Simulation summary

| formula | space group | functional | highest polar longitudinal frequency [cm-1] |
|---|---|---|---|
| K3TaSe4 | Pnma | r2SCAN and r2SCAN+rVV10 | 302 |
| Ba3MoN4 | Pbca | r2SCAN meta-GGA | 861 |
| Ca3In2P4 | Pnnm | r2SCAN meta-GGA | 348 |
| CaCr2Se4 | P2/m | r2SCAN and HSE06 | 297 |
| LiGaSiO4 | Pna2_1 | r2SCAN meta-GGA | 1062 |
| Tl6SCl4 | P4/mnc | r2SCAN and r2SCAN+rVV10 | 242 |
| BaSc2Ge3O10 | P21/m | r2SCAN meta-GGA | 892 |
| SrGd2O4 | Fd-3m | r2SCAN and HSE06 | 544 |